GGA-PBEsol gives tetragonal LiMgH2 (space group No. 123) (at a pressure of 10 GPa) a density of states within about 0.2 eV of the Fermi energy of 0.200 states/eV per atom and an average Fermi velocity of 6.669 10⁵ m/s.

GGA-PBE gives rhombohedral PtCu4Al2 (space group No. 160) ([0001] axis strained uniaxially by -0.8%) a density of states within about 0.2 eV of the Fermi energy of 0.330 states/eV per atom, a strain energy per atom of 0.472 meV atom⁻¹ and an applied uniaxial stress (σ > 0 for tension) of -1.556 GPa.

GGA-PBE predicts that hexagonal Ti7Nb2 (space group No. 187) ([0001] axis strained uniaxially by +1.6%) has a density of states within about 0.2 eV of the Fermi energy of 1.306 states/eV per atom, a strain energy per atom of 2.063 meV atom⁻¹ and an applied uniaxial stress (σ > 0 for tension) of 3.090 GPa.

GGA-PBE predicts that tetragonal TiMoN (space group No. 109) ([100] axis strained uniaxially by +1.2%) has a density of states within about 0.2 eV of the Fermi energy of 0.807 states/eV per atom, a strain energy per atom of 1.636 meV atom⁻¹ and an applied uniaxial stress (σ > 0 for tension) of 3.648 GPa.

SCAN predicts that hexagonal PrHg2 (space group No. 191) (shear strain of +1.2% between the [1-100] and [0001] directions) (remark: not the ground state; doubtful: it relaxed to a cell whose proportions differ from the given one's by over 8%) has a density of states within about 0.2 eV of the Fermi energy of 1.130 states/eV per atom, an average Fermi velocity of 2.639 10⁵ m/s, a spin polarisation near the Fermi level of 64.76 %, a largest local spin magnetic moment μ_spin of 2.219 μ_B, a strain energy per atom of -5.897 meV atom⁻¹ and a shear component of the stress tensor of 0.227 GPa.

GGA-PBE predicts that monoclinic FeCoNi (space group No. 10) ([001] axis strained uniaxially by +0.8%) has a density of states within about 0.2 eV of the Fermi energy of 0.828 states/eV per atom, a spin polarisation near the Fermi level of -62.87 %, a largest local spin magnetic moment μ_spin of 2.655 μ_B, a strain energy per atom of 0.662 meV atom⁻¹ and an applied uniaxial stress (σ > 0 for tension) of 2.417 GPa.

optB86b-vdW gives KScNb2O6 (space group P4/mmm) a density of states within about 0.2 eV of the Fermi energy of 0.509 states/eV per atom.

r2SCAN meta-GGA predicts that tetragonal In4GaSbAs4 (space group No. 107) (remark: doubtful) has a density of states within about 0.2 eV of the Fermi energy of 0.415 states/eV per atom.

DFT-LDA predicts that Co3Pd (space group Pmm2) has a density of states within about 0.2 eV of the Fermi energy of 0.805 states/eV per atom, an average Fermi velocity of 3.133 10⁵ m/s, a spin polarisation near the Fermi level of -61.08 % and a largest local spin magnetic moment μ_spin of 1.658 μ_B.

rev-vdW-DF2 gives tetragonal CuSnO2 (space group No. 99) (remark: doubtful) a density of states within about 0.2 eV of the Fermi energy of 0.409 states/eV per atom.

GGA-PBE predicts that SnReS4 (space group P3m1) has a density of states within about 0.2 eV of the Fermi energy of 0.414 states/eV per atom, a spin polarisation near the Fermi level of 76.91 % and a largest local spin magnetic moment μ_spin of 0.857 μ_B.

GGA-PBE predicts that AlB2-type YB2 (space group P6/mmm) (-1% biaxial strain in the (0001) plane) has a density of states within about 0.2 eV of the Fermi energy of 0.334 states/eV per atom, an average Fermi velocity of 6.011 10⁵ m/s, a strain energy per atom of 3.110 meV atom⁻¹ and an average of the two in-plane principal stresses (tension taken as positive) of -3.864 GPa.

vdW-DF2 predicts that cubic Ba2TiMoO6 (space group No. 225) has a density of states within about 0.2 eV of the Fermi energy of 0.422 states/eV per atom.

GGA-PBEsol gives HfTa4C5 (space group C2/m) a density of states within about 0.2 eV of the Fermi energy of 0.275 states/eV per atom.

DFT-LDA predicts that Fe2PtPd (space group Cmmm) (at 2 GPa) has a density of states within about 0.2 eV of the Fermi energy of 0.665 states/eV per atom, an average Fermi velocity of 4.284 10⁵ m/s, a spin polarisation near the Fermi level of -42.58 % and a largest local spin magnetic moment μ_spin of 2.845 μ_B.

LDA (VWN) gives tetragonal RhCuAl2 (space group No. 99) a density of states within about 0.2 eV of the Fermi energy of 0.418 states/eV per atom and an average Fermi velocity of 4.861 10⁵ m/s.